First-principles data

Calculations on Ca₂CdN₂ (calcium cadmium nitride) [I4/mmm] with r2SCAN's bands and phonons, by Fröhlich's formula yield a Fröhlich polaron coupling constant for the carrier type with stronger coupling, using phonons from r2SCAN of 1.5.